Computed values

Formula	Symmetry	Case	Method	Remark	Average electron effective mass [m_e]
monoclinic Sb2SeTe2	Pm, no. 6	freestanding sheet, 2 layers	PBE+D3(BJ)	-	0.10
trigonal Si3H	P-3m1, no. 164	-	rev-vdW-DF2	doubtful: the k-points may have missed a band edge, or a crossing of bands	0.33
3R-MoS2	R3m	sheet, 2 layers	optB86b-vdW	doubtful	0.78
BiSbSe2Te	R3m	-	WC	doubtful: the gap is so narrow that the bands may be inverted	0.11